{"formula": "CoAsTe", "sg": "P2₁3, cubic", "case": "(001) slab, film 14.8 angstroms in thickness", "xc": "DFT-r2SCAN", "IP [eV]": 4.99}